Simulation summary

TaBO4 (I41/amd, #141), temperature: 300, grain: 1000
functional: DFT (r2SCAN)
κL along c at 300 K (r2SCAN-BTE): 52.11 W m-1 K-1

IrZnGa2 (P42nm, #102), temperature: 300
functional: DFT (r2SCAN)
κL along c at 300 K (r2SCAN-BTE): 3.45 W m-1 K-1

SiTe2 (Fdd2), temperature: 300
functional: DFT (r2SCAN)
κL along c at 300 K (r2SCAN-BTE): 0.22 W m-1 K-1

CuAu2TaTe4 (P-42m), temperature: 300
functional: DFT (r2SCAN)
κL along c at 300 K (r2SCAN-BTE): 2.34 W m-1 K-1

YCo3O6 (C2/m, #12), temperature: 300
functional: DFT (r2SCAN)
κL along c at 300 K (r2SCAN-BTE): 17.85 W m-1 K-1

Mg5Sn3(CN2)2N6 (R-3m, #166), temperature: 300
functional: DFT (r2SCAN)
κL along c at 300 K (r2SCAN-BTE): 6.00 W m-1 K-1

GaAlP2 (P-4m2, #115), temperature: 300, grain: 20
functional: DFT (r2SCAN)
κL along c at 300 K (r2SCAN-BTE): 42.55 W m-1 K-1

Ge9Si (I-4), temperature: 300
functional: DFT (r2SCAN)
κL along c at 300 K (r2SCAN-BTE): 40.79 W m-1 K-1

CsSrAsSe4 (P212121, #19), temperature: 300
functional: r2SCAN+rVV10
κL along c at 300 K (r2SCAN-BTE): 0.37 W m-1 K-1

Ba7Cd2Zn4Hf4O21 (I-4m2, #119), temperature: 300
functional: DFT (r2SCAN)
κL along c at 300 K (r2SCAN-BTE): 1.41 W m-1 K-1

WMoTe4 (P-6m2, #187), temperature: 300
functional: r2SCAN+rVV10
κL along c at 300 K (r2SCAN-BTE): 1.70 W m-1 K-1

WO3 (Aea2), temperature: 300
functional: DFT (r2SCAN)
κL along c at 300 K (r2SCAN-BTE): 2.98 W m-1 K-1